Computed values

compound; symmetry; case; method; remark; result
Ba2AuAs; Fm-3m; p-type transport; r2SCAN+SOC; The undoped crystal's own electrons and holes change the coefficient by 10 μV/K or more up to 10¹⁸ per cm³ at 600 K and up to 10¹⁹ at 900 K, and the second set's often at heavier doping and lower temperature too. Those values hang on the gap, and on giving electrons and holes the same relaxation time. r2SCAN usually makes a gap too narrow. HSE06 gives these bands a gap of 0.86 eV; "Seebeck coefficient at 900 K (doping 1e+18 per cm³) 28 μV/K; Seebeck coefficient at 900 K (doping 1e+19 per cm³) 480 μV/K; Seebeck coefficient at 900 K (doping 1e+20 per cm³) 336 μV/K; Seebeck coefficient at 900 K (doping 1e+21 per cm³) 155 μV/K"
BaB5O7F3; Cmc21; -; r²SCAN; -; "highest phonon frequency 1499 cm-1; highest longitudinal phonon frequency at gamma 1478 cm-1; mean phonon frequency 607 cm-1; Debye temperature of the mean phonon frequency 1165 K; widest phonon gap 75 cm-1; zero point energy 112.9 meV/atom"
Eu4OCl6; P63mc; at 300 K; r2SCAN+rVV10; -; "frequency below which heat is carried in 100 nm grains (50%) 28 cm-1; frequency below which heat is carried in 100 nm grains (90%) 100 cm-1"
1T-ZrSe2; P-3m1; -; r2SCAN+rVV10; -; "percent change of axes for 1 percent of volume (a) 0.15; percent change of axes for 1 percent of volume (c) 0.69"